[r²SCAN] ordered Sn0.25Ge0.5Si0.25O2 (Cmmm, No. 65): isotropic aggregate V_S = 4.907 km/s, Debye temperature from elastic wave velocities = 763.7 K
[PBEsol] CdPd7 (Fm-3m, No. 225), uniaxially strained by +2.4% along [110], zero transverse strain (remark: without LO-TO splitting): highest-frequency Γ mode without LO–TO splitting = 220 cm⁻¹